DFT results

Crystal, System, Theory, Remark, Result
0.25 ML O(hcp)/Ru(0001)-(2×2), "surface Ru atom (bonded to 9 Ru, and to O of the adsorbate; 1.1 Å below the adsorbate-free surface's top heavy atom; one of 2 alike) beside intact adsorbed Hf(OtBu)4, adsorbed at a surface density of 0.57 × 10¹⁴ per cm²", r²SCAN ΔSCF on r²SCAN+rVV10 geometries, "its lab check passed, but had no case like this; a bond of the surface opens", "core-level Ru 3d5/2 binding energy (from the Fermi level, calibrated to one measured line) 279.63 eV; core-level Ru 3d5/2 binding-energy shift (relative to the substrate's own line) -0.36 eV; initial-state part of the Ru 3d5/2 shift (relative to the substrate's own line) -0.28 eV; final-state (screening) part of the Ru 3d5/2 shift (relative to the substrate's own line) -0.08 eV"
uncovered (110) face of tantalum, "Ru atom (in ORu; bonded to O, and to 2 Ta of the surface) of reacted RuO4 (split into ORu (on Ta) and 3 × O (on Ta)), adsorbed at a surface density of 0.81 × 10¹⁴ per cm²", r²SCAN ΔSCF on r²SCAN+rVV10 geometries, "its lab check passed, but had no case like this; its calibration, in a metal, may not carry over; other products may be lower; less sure for a transition metal in a compound", "core-level Ru 3d5/2 binding energy (from the Fermi level, calibrated to one measured line) 279.02 eV"
"Si(100)-(2×1) with every dimer capped by one NH2 and one H, the NH2 groups aligned on one side of the row", "Ru atom (in O2Ru; bonded to 2 O, and to 3 Si of the surface) of reacted RuO4 (split into ORu (on Si) and 3 × O (on Si)), adsorbed at a surface density of 0.85 × 10¹⁴ per cm²", r²SCAN ΔSCF on r²SCAN+rVV10 geometries, "its lab check passed, but had no case like this; its calibration, in a metal, may not carry over; other products may be lower; less sure, as electrons probably drifted into a level that the hole pulls down; less sure for a transition metal in a compound", "core-level Ru 3d5/2 binding energy (from the vacuum level of the adsorbate-free surface, calibrated to one measured line) 283.68 eV"